Calculated properties

| Compound | System | Functional | d(C–Cl) [Å] |
|---|---|---|---|
| gaseous carbon tetrachloride (CCl4) | C atom (bonded to 4 Cl), isolated molecule | r²SCAN+rVV10 | 1.77 |